formula & space group & theory & result \\
\hline
Sr2PbMnO6 & P21/c, #14 & r²SCAN+U & enthalpy of formation -2.24 eV atom⁻¹ \\
HfFeSi & P-62m & r2SCAN & g(E_F) 0.36 per eV per atom \\
MgIr & Pm-3m & r2SCAN & volume 14.8 Å3/atom \\
TiNi9In2 & P4/mmm & r2SCAN & colour parameter L* 84; a* 2; colour coordinate b* 3; C* 4 \\
ordered Rb0.5K1.5TeO3 & P321, #150 & r2SCAN & mean net atomic charge of Rb from Bader analysis 0.85 e; mean net atomic charge of K from Bader analysis 0.86 e; mean net atomic charge of Te from Bader analysis 2.12 e; mean net atomic charge of O from Bader analysis -1.28 e \\
Ru2GaAl & Fm-3m & r2SCAN & position of the reflectivity dip 570 nm; reflectance at the dip 22 % \\
CrMnB & Fddd & r2SCAN & maximum sphere-projected spin moment 2.29 μB; relative energy of the lowest-lying non-altermagnetic spin structure (lowest altermagnet taken as zero) -55 meV per magnetic atom \\
Ba5SrAu5 & C2/m, #12 & r2SCAN & g(E_F) 0.62 per eV per atom \\
FeRhGe & P4/nmm, #129 & r2SCAN & shear elastic modulus 63.2 GPa; modulus of elasticity in tension 171 GPa; Poisson's ratio 0.35; mass density 9.43 g cm⁻³; bulk modulus −V(∂P/∂V) 188 GPa; universal anisotropy index A^U 2.8 \\
Ca8RhIn2 & C2/m & r2SCAN & stiffness coefficient c46 4.4 GPa \\
HfHTeCl & R3m, #160 & HSE06 & theoretical direct band gap 2.54 eV; theoretical band-gap energy (incl. SOC) 2.03 eV; theoretical lowest direct energy gap with spin–orbit effects 2.36 eV \\
TiV3O8 & P1, #1 & HSE06 & theoretical band gap 1.88 eV \\
CuInTe2 & Pmn21, #31 & r²SCAN+rVV10 & unsigned quadrupole coupling constant (QCC) of In 176 MHz; highest In NQR frequency 29.3 MHz \\
CrB-type ThIr & - & r2SCAN & volume 23.4 Å3/atom \\
Sc5SbTe4 & Immm & r²SCAN+rVV10 & volume 25.2 Å3/atom \\
Cs3Co2F9 & C2/c, #15 & r²SCAN+U & VBM offset between the two spin channels 0.33 eV; onset of opposite-spin states above the bottom of the conduction band 4.61 eV \\